With HISS, we obtain for the (010) surface plane of monoclinic ScVO4 (scandium vanadate) in P2/c (film 5.2 angstroms in thickness) an ionization potential (IP) of 9.57 eV.
With TASK, we obtain for a (001) film of AgBS2 (about 9 Å thick (on the ordered crystal's own axes), with Se for the outermost S) an ionization potential (IP) of 6.16 eV.